Calculated properties

In the lab, GaAs0.5Sb0.5 (alloy, F-43m) shows a band gap of 0.81 eV. At the HSE level, Ga2SbAs [P1] (Cm order with 58% unlike pairs) shows a theoretical band gap of 0.48 eV.